Simulation summary

PBE0 predicts that Al2NP (#156) has a calculated lowest direct bandgap of 0.888 eV.

GGA-PBEsol gives Sn3TiS8 (#166) (uniaxially strained by +1% along [11-20]) a calculated lowest direct bandgap of 0.459 eV.

GW (G₀W₀@PBE) predicts that HfZr2O6 (#164) (under 10 GPa pressure) has a calculated lowest direct bandgap of 5.219 eV.

GGA-PBEsol predicts that Cu2Al2Se3Te (C2) (+0.8% uniaxial strain along [100]) has a calculated lowest direct bandgap of 0.912 eV.